Within r²SCAN on r²SCAN+rVV10 geometries, a Nb atom (bonded to 5 Cl, and to O of the surface) of intact adsorbed NbCl5 on hydroxylated monoclinic HfO2(-111), with 2.3 terminal OH and 2.3 bridging OH per nm² (coverage 0.76 per nm²) (remark: a bond of the surface opens) is found to have a Bader charge of Nb (ground state) of 2.51 e.
Within PBEsol at r²SCAN's lattice, S on O's site next to interstitial F in α-quartz SiO2 (space group P3221) (charge +1, C1 symmetry) is found to have a bond length F-S (at the defect) of 1.631 Å.